Calculated properties

| Compound | System | Method | Remark | Electric quadrupole coupling constant C_Q of the O-17 nucleus [MHz] |
|---|---|---|---|---|
| a-InGaZnO4 (cooling rate 3 K/ps) | O atom (bonded to 1 In, 1 Ga and 2 Zn at 1.86 to 2.17 Å) (the lower in coupling of 2 such), defect-free quenched configuration #1 | LAK on r2SCAN geometries | such values missed their lab check; a learned potential made the glass | 2.26 |